zinc blende boron monophosphide, boron-site chromium (Cr_B), charge -1, no free-carrier scattering, 1e20 defects/cm³ by HSE06 (partly with r2SCAN force constants) + T-matrix and Boltzmann transport (remark: the same calculation in r2SCAN missed its lab check on dopants that give free carriers; from a small supercell, whose images affect the defect strongly) => avg. phonon-defect scattering rate (ΔM only, f = 1.5 THz) 0.063 ns⁻¹, avg. phonon-defect scattering rate (ΔM only, f = 2 THz) 0.22 ns⁻¹, avg. phonon-defect scattering rate (ΔM only, f = 3 THz) 1.4 ns⁻¹, avg. phonon-defect scattering rate (ΔM only, f = 4 THz) 6.6 ns⁻¹, avg. phonon-defect scattering rate (ΔM only, f = 6 THz) 120 ns⁻¹, avg. phonon-defect scattering rate (ΔM only, f = 8 THz) 81 ns⁻¹